Compound & System & Method & Remark & Segregation energy from the same sort of site in bulk TiSi$_{2}$ (negative if bound) at the most stable site [eV] \\
\hline
Mo replacing Ti at the (113) twin boundary of C54-type TiSi$_{2}$ & 1.4 solutes/nm², a < b < c setting & RPBE & not checked against measurements; the solute's site lies off the boundary plane & -0.05 \\